Simulation summary

crystal & space group & case & method & result & measured \\
\hline
W$_3$Hf$_5$Si$_6$Ge$_2$ & Pmm2, No. 25 & -1.2% uniaxial strain along [010] & DFT (PBEsol) & lattice parameter along the a axis 3.231 angstrom; b 8.007 angstrom; length of lattice vector c 10.20 angstrom; density 11.06 g/cm³; average nearest-neighbor distance ⟨d$_{NN}$⟩ 2.626 angstrom; shortest bond length from Ge to its first coordination sphere 2.589 angstrom & - \\
WMo2ReS8 & Pmm2 & - & rev-vdW-DF2 & lattice parameter along the a axis 3.155 angstrom; b 12.33 angstrom; length of lattice vector c 5.490 angstrom; density 6.362 g/cm³; average nearest-neighbor distance ⟨d$_{NN}$⟩ 2.403 angstrom; shortest bond length from W to its first coordination sphere 2.410 angstrom & - \\
MnCo$_3$ & P4/mmm, No. 123 & -1% biaxial strain in the (001) plane & DFT (PBEsol) & lattice parameter along the a axis 2.753 angstrom; length of lattice vector c 5.790 angstrom; density 8.769 g/cm³; average nearest-neighbor distance ⟨d$_{NN}$⟩ 2.417 angstrom; shortest bond length from Co to its first coordination sphere 2.409 angstrom; longest Co–X distance (X = first-shell neighbor) 2.443 angstrom & - \\
delta-MoN & P6$_3$mc, No. 186 & started as P63mc & DFT (PBEsol) & lattice parameter along the a axis 5.675 angstrom; length of lattice vector c 5.621 angstrom; density 9.318 g/cm³; average nearest-neighbor distance ⟨d$_{NN}$⟩ 2.132 angstrom; shortest interatomic distance involving Mo 2.118 angstrom & a = 5.725, c = 5.608 Å (hexagonal, superstructure cell with doubled axes); MoN (hexagonal): density 9.18 g/cm³ (theoretical density) \\
Nb$_3$MoCo$_8$ & P$\bar{4}$m2, No. 115 & at 12 GPa & DFT (PBE) & lattice parameter along the a axis 4.667 angstrom; length of lattice vector c 6.600 angstrom; density 9.774 g/cm³; average nearest-neighbor distance ⟨d$_{NN}$⟩ 2.448 angstrom; shortest bond length from Nb to its first coordination sphere 2.675 angstrom; longest Nb–X distance (X = first-shell neighbor) 2.895 angstrom & - \\
MgSnN$_2$ & P3m1, No. 156 & +0.8% biaxial strain in the (11-20) plane & DFT (PBE) & lattice parameter along the a axis 3.469 angstrom; length of lattice vector c 5.641 angstrom; density 4.865 g/cm³; average nearest-neighbor distance ⟨d$_{NN}$⟩ 2.070 angstrom; shortest bond length from N to its first coordination sphere 2.015 angstrom; longest N–X distance (X = first-shell neighbor) 2.180 angstrom & - \\
CsCl-type CsI & - & at 4.5 GPa & r2SCAN meta-GGA & lattice parameter along the a axis 4.298 angstrom; density 5.435 g/cm³; average nearest-neighbor distance ⟨d$_{NN}$⟩ 3.722 angstrom; shortest bond length from Cs to its first coordination sphere 3.722 angstrom; longest Cs–X distance (X = first-shell neighbor) 3.722 angstrom; relative change in volume ΔV/V$_0$ -19.17 % & CsI (Pm-3m) at ambient pressure: a = 4.566 Å (single crystal), density 4.51 g/cm³ (298 K, unactivated) \\
SnSiGeO$_6$ & P1, No. 1 & - & r2SCAN meta-GGA & lattice parameter along the a axis 4.880 angstrom; b 5.184 angstrom; length of lattice vector c 5.748 angstrom; density 4.054 g/cm³; average nearest-neighbor distance ⟨d$_{NN}$⟩ 1.695 angstrom; shortest bond length from Ge to its first coordination sphere 1.731 angstrom & - \\